DFT results

We ran DFT (r2SCAN) on V_Sb^0 in nisbite (nickel diantimonide) (24 atoms per supercell) and found that its mean density of states in a window of roughly ±0.4 eV centred on EF is 0.445 states/eV per atom.
When Nb2CN in P4/mmm is calculated with DFT (LDA), the mean density of states in a window of roughly ±0.4 eV centred on EF is 0.432 states/eV per atom.